Simulation summary

We ran linear response in PBEsol on osbornite (titanium nitride) and found that its electron-phonon coupling λ is 0.66. We ran linear response in r2SCAN on Ti2VMoC4 [P63/mmc] and found that its electron-phonon coupling λ is 0.41. When NaSc3S4 (sodium scandium sulfide) [R-3m] is calculated with linear response in r2SCAN, the electron-phonon coupling λ is 0.59. When ZrNbC2 (zirconium niobium carbide) [P-3m1] is calculated with linear response in PBEsol, the electron-phonon coupling λ is 0.61. When CoNi3H8 (cobalt nickel hydride) [Pm-3m] is calculated with linear response in PBEsol, the electron-phonon coupling λ is 0.28. When NbV2Si [P42/mmc] (spin-orbit: if heavy) is calculated with linear response in r2SCAN, the electron-phonon coupling λ is 1.10. When NiBe6 [R-3] (spin-orbit: if heavy) is calculated with linear response in r2SCAN, the electron-phonon coupling λ is 0.54. When TiNb2C3 (titanium niobium carbide) [I41/amd] is calculated with linear response in r2SCAN, the electron-phonon coupling λ is 0.64.